First-principles data

Q: What does PBEsol on HSE06 geometries give for hydrogen at an interstitial site neighboring hafnium replacing aluminum in α-aluminium oxide (charge -1, spin 1/2, about C1 symmetry, nucleus: Al with 6 O at 1.84 to 2.00 Å, 3.45 Å from the atom with the most spin) (remark: the isotropic part lacks core polarization)?
A: The ²⁷Al Fermi contact coupling A_iso is 36.0 MHz and the axial part b of the aluminum-27 hyperfine interaction (A∥ = A_iso + 2b) is 0.63 MHz.